First-principles data

Within MVS, a neutral B-on-S antisite (site 2 of 4) in CaB2S4 (Cc) (42-atom cell) is found to have a net μ_spin per cell of 1 Bohr magnetons and a maximum site-projected spin moment of 0.308 Bohr magnetons.
a (100)-oriented CsAlH2 surface (Cmcm) (11.9 Å film) was studied in vdW-DF3-opt2 (remark: doubtful: it includes the strain energy of another functional's geometry), where its surface formation energy equals 0.39 J/m².
Within r2SCAN meta-GGA, Hf2Pt2AlSb (Fdd2) is found to have a unit-cell edge length a of 8.863 Å, a cell parameter along the b axis of 8.863 Å and a c-axis length of 12.53 Å.
P replacing B in Pt3B (P6322) (1 in 6) was studied in SCAN (remark: doubtful: it includes the strain energy of another functional's geometry), where its energy of substitution equals -0.09 eV.